Computed values

Compound & System & Theory & Remark & Shortest I-Ru bond length between adsorbate and surface [Å] & Largest change in d(C–H) from the free to the adsorbed molecule [Å] & Largest change in d(I–C) from the free to the adsorbed molecule [Å] & Largest change in C–C bond distance upon adsorption [Å] \\
\hline
EtI adsorbed on bare RuO2(110) & coverage 0.85 per nm², intact & r²SCAN+rVV10 & the slab's magnetism is unchecked; the slab's magnetism is probably much exaggerated & 2.81 & 0.017 & 0.004 & 0.001 \\